{"formula": "SiP (silicon phosphide)", "sg": "No. 12", "case": "(201) surface plane", "xc": "r2SCAN", "E_surf [J/m²]": 0.79}
{"formula": "SrLaC4", "sg": "Imma", "case": "(001) surface", "xc": "r2SCAN", "E_surf [J/m²]": 0.52}
{"formula": "Te3Se", "sg": "C2/m", "case": "(112) surface", "xc": "r2SCAN+rVV10", "remark": "perhaps lowered by a distortion", "E_surf [J/m²]": 0.26}
{"formula": "(S6)(As4O6)", "sg": "No. 166", "case": "(0001) surface plane", "xc": "r2SCAN+rVV10", "E_surf [J/m²]": 0.14}